DFT results

compound; space group; method; remark; result
Ga3AlN3As; Pm; r2SCAN; -; E_f -0.52 eV per atom
TiMo2Co; Imm2, #44; PBEsol; without LO-TO splitting; highest-frequency Γ mode without LO–TO splitting 298 cm⁻¹